Simulation summary

At the optB88-vdW level, CdSnTe<sub>2</sub> (P-6m2) shows a volume per atom of 41.3 Å3/atom.

At the Tersoff (force field) level, Ge<sub>5</sub>Si<sub>7</sub> (P3m1) shows a Hill-averaged shear modulus G<sub>H</sub> of 55.02 GPa, a Young's modulus E in the Hill approximation of 136.6 GPa, an elastic modulus C<sub>11</sub> of 167.0 GPa, an elastic modulus C<sub>12</sub> of 55.62 GPa, an elastic modulus C<sub>13</sub> of 42.00 GPa and an elastic modulus C<sub>33</sub> of 178.7 GPa.

According to DFT (PBE), MnCoPdNi (Pmm2) has a net spin moment of 1.59 μB/atom.

According to DFT (PBEsol), SrPbTi<sub>2</sub>S<sub>6</sub> (P4/mmm) has a volume per atom of 20.9 Å3/atom.

According to r2SCAN meta-GGA, SrAl<sub>2</sub>Si<sub>2</sub> (P-3m1) (remark: without LO-TO splitting) has a maximum zone-center phonon frequency (no LO-TO splitting) of 374 cm⁻¹.

At the r2SCAN meta-GGA level, La<sub>2</sub>NiSiO<sub>6</sub> (P4/mmm) (remark: not the ground state) shows a calculated bandgap of 0.00 eV.

At the PBE0@PBE level, W3MoO12 (P4) shows a calculated bandgap of 3.03 eV.

At the HSEsol level, chalcopyrite copper aluminium ditelluride shows a calculated smallest direct gap of 2.173 eV. Experiment gives CuAlTe2 (I-42d) a band gap of 2.06 eV.

At the DFT (PBE) level, NiS (F-43m) shows a volumetric mass density of 4.688 g/cm3, an average nearest-neighbor distance of 2.186 Å, a unit-cell parameter a of 5.047 Å and a mean Ni-site bond distance (CN = 4) of 2.186 Å. In experiments on NiS (millerite, R3m), the density is 5.5 g/cm³ (specific gravity).

According to PET-MAD-S 1.6 (machine-learned potential), Pb2HfTiO6 (Pmm2) (remark: without LO-TO splitting) has a maximum zone-center phonon frequency (no LO-TO splitting) of 714 cm⁻¹.

According to DFT (PBE), Cu<sub>3</sub>SnO (P-4m2) (remark: doubtful) has an enthalpy of formation of -0.07 eV/atom.

According to DFT (PBE), a 2D slab of ScBiSe<sub>2</sub>Te (remark: doubtful) has an ionization energy of 4.92 eV.